Simulation summary

Cu2TlTe2 (101) (space group I4/mmm), 11.7 Å thick layer / GGA-PBE / mean nearest-neighbour distance 2.727 Å / slab thickness between the outermost nuclei 11.13 Å / smallest interatomic separation 2.521 Å
L21 Co2CrSi, Ga_Si, substituted fraction x = 1/8 / GGA-PBE / electronic density of states near the Fermi level (within about 0.4 eV) 0.637 states/eV per atom / net spin magnetic moment per cell 31 μ_B / maximum atom-resolved spin moment 1.931 μ_B